DFT results

Crystal	Symmetry	Functional	Result
CdAl4P4Te	R3m	PBEsol	VRH shear modulus G 33.35 GPa; aggregate Young's modulus Y (VRH) 87.14 GPa; c11 128.9 GPa; c12 48.87 GPa; c13 42.58 GPa; c33 149.8 GPa
Sc2Se3	C2/m, #12	MACE-MPA-0+D3(BJ) (machine-learned potential)	VRH shear modulus G 28.70 GPa; aggregate Young's modulus Y (VRH) 73.06 GPa; ν_VRH 0.273; speed of sound (longitudinal, polycrystalline) 4.447 km s⁻¹; aggregate shear-wave velocity VS 2.485 km s⁻¹; Debye temperature (elastic) 288.1 K
BaSrCu	I4mm, #107	PET-MAD-S 1.6 (machine-learned potential)	VRH shear modulus G 11.78 GPa; aggregate Young's modulus Y (VRH) 29.31 GPa; c11 45.69 GPa; c12 6.49 GPa; c13 5.24 GPa; c33 46.48 GPa
Ir6Cd3AlGa2	Cmmm	PET-OMat-S (machine-learned potential)	VRH shear modulus G 79.80 GPa; aggregate Young's modulus Y (VRH) 208.8 GPa; highest phonon frequency at q = 0 for the cell used in the calculation 322.9 cm⁻¹; ΔH_mix relative to Ir2CdAl (P4/mmm) and Ir2CdGa (P4/mmm) 0.719 meV/atom; ν_VRH 0.308; speed of sound (longitudinal, polycrystalline) 4.424 km s⁻¹